DFT results

Crystal  Symmetry  Case  Method  Remark  Result
gas-phase dissociation MoO2(acac)⁻ → MoO(acac) + O⁻  -  acac: acetylacetonato  ωB97M-V//ωB97X-D3(BJ)  not checked against measurements; a ground state's spin is unsure  ΔE of dissociation at 0 K 6.20 eV
4H-silicon carbide  -  N_C-V_C, lowest-energy structure taken separately for each charge  DFT-HSE06  not checked against measurements  minimum principal component of the elastic dipole tensor for q = 0 (positive = expansive) -24.2 eV; second-largest principal component of the elastic dipole tensor for charge state 0 (positive if the defect expands the lattice) -3.5 eV; largest principal value of the elastic dipole tensor in charge state 0 (positive for lattice expansion) 15.0 eV
gas-phase reaction BiH2(vinyl) → BiH3 + C2H2  -  -  transition-state theory on r2SCAN-D4//ωB97M-V  not checked against measurements; a lower saddle may have been missed  lg(k∞/s⁻¹) at T = 200 °C -15.3; lg(k∞/s⁻¹) at T = 300 °C -10.1; lg(k∞/s⁻¹) at T = 400 °C -6.5
surface Hf vacancy on Hf/Si-terminated Hf2Si(101) (CuAl2 structure)  -  without reconstruction, thermodynamically most stable termination  PBEsol + transition-state theory with r2SCAN vibrations  the same calculation in r2SCAN missed its lab check on pure metals' adatoms; this ideal face wouldn't be stable in equilibrium; the path runs obliquely to this direction  log10 of the defect diffusion coefficient along [-1-11] in cm²/s at 300 °C -22.5; lg(δD) for surface mass transport parallel to [-1-11], δD in cm³/s, T = 100 °C, stoichiometric crystal -52.1; lg(δD) for surface mass transport parallel to [-1-11], δD in cm³/s, T = 300 °C, stoichiometric crystal -37.0; lg(δD) for surface mass transport parallel to [-1-11], δD in cm³/s, T = 400 °C, stoichiometric crystal -32.8
RhAl  Pm-3m  O migration by the interstitial mechanism  r2SCAN+rVV10 + harmonic transition-state theory on rescaled r2SCAN geometries and vibrations  not checked against measurements; most of the impurity would be trapped at vacancies, so a measured diffusivity would be lower  log10 diffusivity (m²/s, T = 100 °C) -11.2; log10 diffusivity (m²/s, T = 400 °C) -9.1; log10 diffusivity (m²/s, T = 800 °C) -8.2; effective activation energy of diffusivity, −kB d(ln D)/d(1/T), at 400 °C 0.34 eV; log₁₀[D₀/(m² s⁻¹)] at 400 °C -6.6
Cu at the Ir(111)/TiN(111) coincidence interface with N-terminated TiN  -  1 solute per 1.02 nm², 16:13 surface unit cell match, twist angle 13.9°, TiN strain 0.8% and 0.8%  DFT-r2SCAN  not checked against measurements; an idealized interface, with no sites tried inside the TiN  free-surface segregation energy of a solute from a substitutional site in bulk Ir to the TiN fracture surface (negative if bound) -0.37 eV
Ru (0001), bare  -  reaction [C2H3O2]* + AlMe2(OiPr) → Me* + [C2H3O2]AlMe(OiPr)* (AlMe2(OiPr) = isopropoxodimethylaluminium) at a full inhibitor layer of acetic acid (bound by AcOH → C2H3O2* + ½ H2; 7.6 per nm²), less one molecule per cell,, at a gas pressure of 10 Pa, in a 1.57 nm² simulation cell  transition-state theory on r2SCAN+rVV10  not checked against measurements; with estimated vibrations  Ea(from adsorbed state, 250 °C) in the Arrhenius rate law 0.50 eV; lg(A/s⁻¹) for the forward reaction of the adsorbed reactant, T = 250 °C 13.1; decadic logarithm of the rate coefficient in s⁻¹ for reaction out of the adsorbed state at 250 °C 8.3; log10 of the reverse rate constant in s⁻¹ at 250 °C 0.1; log10 of the site-normalized forward reaction rate in s⁻¹ at 250 °C, treating the reaction as irreversible 3.9
amorphous InGaZnO4  -  O atom (bonded to 2 In, 1 Ga and 1 Zn; 3.42 Å from the defect) at an O vacancy holding one H (charge -1; as H on metal; the missing O was bonded to 1 In, 1 Ga and 1 Zn; nearest metals In at 1.8 Å, Zn at 1.9 Å, Ga at 2.1 Å, In at 2.7 Å and In at 3.5 Å)  HSE06 on r2SCAN geometries  such values missed their lab check; a learned potential made the glass; it may ionize in a larger cell; metals trap two of the electrons, and in HSE06 such forms are almost never as stable as charge +1  nuclear quadrupole coupling constant C_Q of ¹⁷O 2.95 MHz
isolated Ir adatom on an (311)-oriented fcc Ir surface  -  unreconstructed surface  r2SCAN + transition-state theory with r2SCAN vibrations  this method missed its lab check; uses lower magnetic states in which it wasn't relaxed  log₁₀(D⊥ / cm² s⁻¹) of the defect at 300 °C, perpendicular to [0-11] -15.5; decimal logarithm of the surface diffusion product δD_s in cm³/s at 100 °C, across [0-11] -38.0; decimal logarithm of the surface diffusion product δD_s in cm³/s at 300 °C, across [0-11] -28.0; decimal logarithm of the surface diffusion product δD_s in cm³/s at 400 °C, across [0-11] -25.2
electron-attachment-induced NH2 loss from gas-phase CoCl(NH2) giving CoCl⁻  -  -  B2GP-PLYP-D3(BJ)//ωB97X-D3(BJ)  not checked against measurements; an electronic state is unsure  thermochemical onset at 0 K 2.05 eV
bare rutile TiO2(110)  -  ordered monolayer of the phosphonic acid C8H19O3P (R-PO(OH)2 → RPO3H* + H*, R = octyl, H* on a surface anion)  optB88-vdW on rev-vdW-DF2 geometries  not checked against measurements; sensitive to the slab's thickness; a small difference, which magnifies errors; at one density or more, not every molecule is bonded to the surface; at one density or more, protons moved, so the layer isn't quite the equation's product  energy change per molecule added on taking the packing density from 3.49 to 5.23 per nm² (negative if energy is released) -1.9 eV
the gas-phase oxidative addition Pt(CH3)2(CO) + HCl → PtH(CH3)2Cl(CO)  -  -  PBE0-D3(BJ)//ωB97X-D3(BJ)  the same calculation in ωB97M-V missed its lab check on activation energies  enthalpy of activation at 298 K (singlet pathway, from separated reactants) -9.4 kJ/mol
Ti(NH3)Cl2/TiN(100) with mixed N/Ti termination  -  -  optB88-vdW//rev-vdW-DF2  the same calculation in rev-vdW-DF2 missed its lab check  ΔEf [Ti(s), HCl(g), NH3(g), H2(g) reference] -4.97 eV
a-InGaO (In:Ga = 1:5)  -  O atom (bonded to 1 In and 2 Ga; 2.30 Å from the defect) at an O vacancy holding two H (charge +2; as one H on metal and a hydroxyl; the missing O was bonded to 3 Ga; nearest metals Ga at 2.0 Å, Ga at 2.2 Å, Ga at 2.6 Å, Ga at 3.2 Å and Ga at 3.4 Å)  LAK on r2SCAN geometries  such values missed their lab check; a learned potential made the glass  nuclear quadrupole coupling constant C_Q of ¹⁷O 5.83 MHz
perovskite-phase CaTiO3 with Ga occupying 1 of the Ti sites and F occupying 1 of the O sites in 8 formula units  -  lowest-energy configuration found, zero stress, space group P1, pseudocubic axes a ≤ b ≤ c, single-domain response at 0 K and constant strain  DFT (LDA)  the same calculation in r2SCAN+rVV10 missed its lab check; functionals disagree on how polar it is; the cell is polar, so this may be a frozen ferroelectric's response; r2SCAN+rVV10 overestimates undoped CaTiO3's permittivity  lowest principal static dielectric constant 85.3; intermediate principal static dielectric constant 115; max. principal static k-value 204
electron-impact ion-pair formation from gas-phase MnOCl giving MnO⁺ and Cl⁻  -  -  CCSD(T)//ωB97X-D3(BJ)  not checked against measurements  thermochemical onset at 0 K 8.86 eV
amorphous In-Ga oxide (In:Ga = 3:1)  -  O atom (bonded to 1 In and 2 Ga; 3.38 Å from the defect) at interstitial H (charge +1; as a hydroxyl; nearest metals In at 2.6 Å, In at 2.7 Å, In at 2.8 Å, Ga at 2.9 Å and In at 3.5 Å)  LAK on r2SCAN geometries  such values missed their lab check; a learned potential made the glass  nuclear quadrupole coupling constant C_Q of ¹⁷O 4.92 MHz
Cu (111), bare  -  reaction HCOOH → O2CH* + H* (by O-H scission), at a gas pressure of 10 Pa, in a 0.88 nm² simulation cell  transition-state theory on rev-vdW-DF2//r2SCAN+rVV10  this method missed its lab check on sticking probabilities; assumes that the H is carried off  log10 of the net rate per site in s⁻¹ at 150 °C, for this reaction in the absence of competing ones 0.0; log10 of the net rate per site in s⁻¹ at 250 °C, for this reaction in the absence of competing ones 0.2; log10 of the net rate per site in s⁻¹ at 350 °C, for this reaction in the absence of competing ones 0.4; log10 of the net rate per site in s⁻¹ at 450 °C, for this reaction in the absence of competing ones 0.5
(001)-(2×1) surface of Si, clean away from the reaction site  -  reaction Si2H5* → SiH2* + SiH3* (decomposition of an adsorbed fragment; the group's SiH3 moves to a surface Si atom that is three or more bonds from its site, and its Si atom bonds to a surface Si atom that is bonded to its site) at neighbouring atoms of two dimers in one row (Si-Si2H5 and Si-H), cell cross-section 2.36 nm² parallel to the surface  r2SCAN+rVV10  this method missed its lab check on barriers; a bare dimer is flat rather than buckled in some state; a spin crossing wasn't calculated; an unconfirmed saddle  energy barrier 0.74 eV; reverse activation energy 1.57 eV
monoclinic hafnia  P2_1/c  In_Hf, charge -1, atom: O with 3 Hf at 2.11 to 2.19 Å and 1 In at 2.39 Å, 2.4 Å from the defect  r2SCAN ΔSCF  such values missed their lab check  O 1s XPS chemical shift vs. the equivalent site in the defect-free crystal -0.54 eV; O 1s XPS chemical shift vs. the mean of all oxygen sites in the defect-free crystal -0.30 eV; initial-state O 1s binding-energy shift with respect to the corresponding site in the pristine crystal -0.49 eV; final-state contribution to the O 1s core-level shift relative to the same site in the perfect crystal -0.05 eV
elementary step Al(CH3CH(CH2)CH3)2I* → Al(CH3CH(CH2)CH3)I* + CH3CH(CH2)CH3* on the Al termination of γ-TiAl(110)  -  -  r2SCAN+rVV10//rev-vdW-DF2  the same calculation in rev-vdW-DF2 missed its lab check; the slab's lower magnetic state isn't used  forward activation barrier from the adsorbed reactant 0.02 eV; TS energy vs. gas-phase reactant -1.65 eV
gaseous PtMe2(cod)  -  name: (1,5-cyclooctadiene)dimethylplatinum  binary-encounter-Bethe (BEB) theory on Hartree-Fock orbitals with an ωB97M-V threshold  not checked against measurements; Hartree-Fock's electronic state may differ from DFT's  8 eV total electron ionisation (EI) cross-section 0.0363 Å²; 10 eV total electron ionisation (EI) cross-section 0.561 Å²; 12 eV total electron ionisation (EI) cross-section 1.71 Å²; 15 eV total electron ionisation (EI) cross-section 4.67 Å²; 20 eV total electron ionisation (EI) cross-section 11.2 Å²; 30 eV total electron ionisation (EI) cross-section 21.0 Å²
SiH2Cl adsorbed on the Si-terminated (10-11) surface of hexagonal MoSi2  -  -  rev-vdW-DF2  this method missed its lab check; a pose with a barely broken bond is lower; some starts fell apart, so it may be short-lived  formation energy referenced to gas-phase SiH4, HCl and H2 -1.59 eV
gaseous SiMe2I2  -  name: diiododimethylsilane  ωB97X-D3(BJ)  -  E_ZPE 2.091 eV